DD-r2SCAN predicts that Ni$_{Ti}$ in rutile (TiO$_{2}$) (N↑ − N↓ equivalent to 1 μB at q = +1 and 0 μB at q = 0) (remark: one charge is never the lowest (negative U); the spin is unsure; the same atoms are lower as another defect; depends on the cell's size; such values missed their lab check) has an effective phonon energy (charge +1, along the +1/0 configuration coordinate) of 29 meV, a relaxation energy (charge 0, from the geometry of charge +1) of 1.06 eV, a Huang Rhys factor (charge 0, from the geometry of charge +1) of 30, an effective phonon energy (charge 0, along the +1/0 configuration coordinate) of 30 meV and an emission width at 0 K (electron capture at charge +1) of 0.47 eV.
DD-r2SCAN gives Pb$_{Zr}$ in m-ZrO$_{2}$ (N↑ − N↓ equivalent to 1 μB at q = +1 and 0 μB at q = 0) (remark: such values missed their lab check) an effective phonon energy (charge +1, along the +1/0 configuration coordinate) of 32 meV, a relaxation energy (charge 0, from the geometry of charge +1) of 1.46 eV, a Huang Rhys factor (charge 0, from the geometry of charge +1) of 35, an effective phonon energy (charge 0, along the +1/0 configuration coordinate) of 37 meV and an emission width at 0 K (electron capture at charge +1) of 0.64 eV.
DD-r2SCAN gives Sc$_{Y}$ in cubic Y$_{2}$O$_{3}$ (space group Ia-3) (6-coordinate Y site, mean Y–O bond length 2.28 Å, spin-only moments 1 μB (charge +1) and 0 μB (charge 0)) (remark: such values missed their lab check) an effective phonon energy (charge +1, along the +1/0 configuration coordinate) of 32 meV, a relaxation energy (charge 0, from the geometry of charge +1) of 1.46 eV, a Huang Rhys factor (charge 0, from the geometry of charge +1) of 35, an effective phonon energy (charge 0, along the +1/0 configuration coordinate) of 37 meV and an emission width at 0 K (electron capture at charge +1) of 0.59 eV.
DFT (r2SCAN) gives the (Zr$_{Si}$ + Al$_{Si}$) complex in alpha-quartz SiO$_{2}$ (N↑ − N↓ equivalent to 1 μB at q = 0 and 0 μB at q = -1) (remark: the pair isn't bound at some charges; such values missed their lab check) an effective phonon energy (charge 0, along the 0/-1 configuration coordinate) of 24 meV, a relaxation energy (charge -1, from the geometry of charge 0) of 1.21 eV, a Huang Rhys factor (charge -1, from the geometry of charge 0) of 31, an effective phonon energy (charge -1, along the 0/-1 configuration coordinate) of 31 meV and an emission width at 0 K (electron capture at charge 0) of 0.66 eV.
HISS predicts that Y$_{Ge}$ in rutile GeO$_{2}$ (space group P4$_{2}$/mnm) (N↑ − N↓ equivalent to 2 μB at q = +1 and 1 μB at q = 0) (remark: such values missed their lab check) has an effective phonon energy (charge +1, along the +1/0 configuration coordinate) of 35 meV, a relaxation energy (charge 0, from the geometry of charge +1) of 1.59 eV, a Huang Rhys factor (charge 0, from the geometry of charge +1) of 36, an effective phonon energy (charge 0, along the +1/0 configuration coordinate) of 39 meV and an emission width at 0 K (electron capture at charge +1) of 0.64 eV.
DD-r2SCAN gives the (Zn$_{Ga}$ + In$_{Ga}$) complex in wurtzite GaN (space group P6$_{3}$mc) (N↑ − N↓ equivalent to 1 μB at q = 0 and 0 μB at q = -1) (remark: such values missed their lab check) an effective phonon energy (charge 0, along the 0/-1 configuration coordinate) of 27 meV, a relaxation energy (charge -1, from the geometry of charge 0) of 0.61 eV, a Huang Rhys factor (charge -1, from the geometry of charge 0) of 13, an effective phonon energy (charge -1, along the 0/-1 configuration coordinate) of 39 meV and an emission width at 0 K (electron capture at charge 0) of 0.44 eV.
DD-r2SCAN predicts that the (Va$_{As}$ + Se$_{As}$) complex in cubic GaAs (N↑ − N↓ equivalent to 0 μB at q = 0 and 1 μB at q = -1) (remark: one charge is never the lowest (negative U); the same atoms are lower as another defect; it has rearranged away from the named sites; one vibration describes it poorly; such values missed their lab check) has an effective phonon energy (charge 0, along the 0/-1 configuration coordinate) of 11 meV, a Huang Rhys factor (charge -1, from the geometry of charge 0) of 87 and an effective phonon energy (charge -1, along the 0/-1 configuration coordinate) of 10 meV.
DFT (r2SCAN) gives P on Ge's site next to a vacancy of Ge in zinc-blende SiGe (space group F-43m) (an ordered alloy, net spin 1 μB at charge 0 and 0 μB at charge -1) (remark: the same atoms are lower as another defect; it has rearranged away from the named sites; a lower electronic state was found; one vibration describes it poorly; such values missed their lab check) an effective phonon energy (charge 0, along the 0/-1 configuration coordinate) of 11 meV, a Huang Rhys factor (charge -1, from the geometry of charge 0) of 12, an effective phonon energy (charge -1, along the 0/-1 configuration coordinate) of 11 meV and an emission width at 0 K (electron capture at charge 0) of 0.03 eV.
HISS gives Co on Hf's site in HfSiO4 (space group I41/amd) (net spin 6 μB at charge +1 and 5 μB at charge 0) (remark: the same atoms are lower as another defect; the spin is unsure; such values missed their lab check) an effective phonon energy (charge +1, along the +1/0 configuration coordinate) of 31 meV, a relaxation energy (charge 0, from the geometry of charge +1) of 1.55 eV, a Huang Rhys factor (charge 0, from the geometry of charge +1) of 39, an effective phonon energy (charge 0, along the +1/0 configuration coordinate) of 34 meV and an emission width at 0 K (electron capture at charge +1) of 0.59 eV.
hybrid DFT (HSE06) gives the (H$_{i}$ + N$_{O}$) complex in wurtzite ZnO (total magnetic moment 1 μB for q = +1 and 0 μB for q = 0, metastable configuration at q = 0) (remark: one vibration describes it poorly; such values missed their lab check) an effective phonon energy (charge +1, along the +1/0 configuration coordinate) of 35 meV, a Huang Rhys factor (charge 0, from the geometry of charge +1) of 23, an effective phonon energy (charge 0, along the +1/0 configuration coordinate) of 40 meV and an emission width at 0 K (electron capture at charge +1) of 0.36 eV.
HISS gives As on Te's site in zinc-blende CdTe (space group F-43m) (net spin 1 μB at charge 0 and 0 μB at charge -1) (remark: one charge is never the lowest (negative U); such values missed their lab check) an effective phonon energy (charge 0, along the 0/-1 configuration coordinate) of 8 meV, a relaxation energy (charge -1, from the geometry of charge 0) of 0.54 eV, a Huang Rhys factor (charge -1, from the geometry of charge 0) of 32, an effective phonon energy (charge -1, along the 0/-1 configuration coordinate) of 16 meV and an emission width at 0 K (electron capture at charge 0) of 0.22 eV.
DD-r2SCAN predicts that the (F$_{i}$ + Mg$_{Zn}$) complex in indium gallium zinc oxide InGaZnO$_{4}$ (space group P2/m) (ordered cation arrangement, net magnetization 2 μB (q = +1), 1 μB (q = 0), local-minimum rather than ground-state structure for q = 0) (remark: the same atoms are lower as another defect; the spin is unsure; such values missed their lab check) has an effective phonon energy (charge +1, along the +1/0 configuration coordinate) of 26 meV, a relaxation energy (charge 0, from the geometry of charge +1) of 1.40 eV, a Huang Rhys factor (charge 0, from the geometry of charge +1) of 44, an effective phonon energy (charge 0, along the +1/0 configuration coordinate) of 28 meV and an emission width at 0 K (electron capture at charge +1) of 0.52 eV.
DD-r2SCAN gives Lu on Hf's site next to Lu on Hf's site in monoclinic HfO2 (space group P21/c) (net spin 1 μB at charge -1 and 0 μB at charge -2, in a metastable form at charge -2) (remark: one charge is never the lowest (negative U); the pair isn't bound at some charges; such values missed their lab check) an effective phonon energy (charge -1, along the -1/-2 configuration coordinate) of 26 meV, a relaxation energy (charge -2, from the geometry of charge -1) of 1.35 eV, a Huang Rhys factor (charge -2, from the geometry of charge -1) of 42, an effective phonon energy (charge -2, along the -1/-2 configuration coordinate) of 28 meV and an emission width at 0 K (electron capture at charge -1) of 0.53 eV.
DFT (r2SCAN) gives N on O's site next to a vacancy of O in bixbyite In2O3 (space group Ia-3) (net spin 1 μB at charge +2 and 0 μB at charge +1, in a metastable form at charge +2) (remark: one charge is never the lowest (negative U); such values missed their lab check) an effective phonon energy (charge +2, along the +2/+1 configuration coordinate) of 24 meV, a relaxation energy (charge +1, from the geometry of charge +2) of 0.81 eV, a Huang Rhys factor (charge +1, from the geometry of charge +2) of 22, an effective phonon energy (charge +1, along the +2/+1 configuration coordinate) of 31 meV and an emission width at 0 K (electron capture at charge +2) of 0.43 eV.